First-principles data

1. a single W adatom on graphene, unreacted with the surface: DFT (PBEsol) (remark: the same calculation in r2SCAN+rVV10 missed its lab check) binding energy against the free atom (positive if bound) 1.03 eV
2. Fe/WC(0001) (W-terminated, clean), single adatom, unreacted with the surface: RPBE (remark: the same calculation in r2SCAN+rVV10 missed its lab check) binding energy against the free atom (positive if bound) 3.71 eV
3. a single Zn adatom on bare wurtzite ZnO(10-10), unreacted with the surface: r2SCAN+rVV10 (remark: this method missed its lab check) binding energy against the free atom (positive if bound) 1.09 eV
4. isolated Ti adatom on O-covered Mo(110) (0.5 ML O in threefold hollows, 2×1 structure), including any reaction with the surface: DFT (PBEsol) (remark: the same calculation in r2SCAN+rVV10 missed its lab check; it reacts with the surface, and a lower structure may well be missing) binding energy against the free atom (positive if bound) 5.90 eV
5. isolated Fe adatom on the bare RuO2(110) surface, unreacted with the surface: DFT (PBEsol) (remark: the same calculation in r2SCAN+rVV10 missed its lab check; the slab's magnetism may be an artefact) binding energy against the free atom (positive if bound) 4.30 eV
6. one Ir atom on an otherwise adsorbate-free monoclinic ZrO2(-111) slab, unreacted with the surface: DFT (PBEsol) (remark: the same calculation in r2SCAN+rVV10 missed its lab check; rests on an intact structure that is metastable against reacting with the surface) binding energy against the free atom (positive if bound) 3.80 eV
7. single Ag adatom on α-cristobalite SiO2(101) with 2.4 OSiMe3 and 2.4 OH per nm², unreacted with the surface: DFT (PBEsol) (remark: the same calculation in r2SCAN+rVV10 missed its lab check; an atom lies within the surface) binding energy against the free atom (positive if bound) 0.22 eV
8. single Ni adatom on hydroxylated monoclinic HfO2(-111), with 2.3 terminal OH and 2.3 bridging OH per nm², unreacted with the surface: DFT (PBEsol) (remark: the same calculation in r2SCAN+rVV10 missed its lab check) binding energy against the free atom (positive if bound) 3.42 eV
9. In adatom/4H-SiC(0001):H (one H on each outermost Si), unreacted with the surface: DFT (PBEsol) (remark: the same calculation in r2SCAN+rVV10 missed its lab check) binding energy against the free atom (positive if bound) 0.49 eV
10. a single Mg adatom on bare TaC(100), unreacted with the surface: DFT (PBEsol) (remark: the same calculation in r2SCAN+rVV10 missed its lab check) binding energy against the free atom (positive if bound) 1.21 eV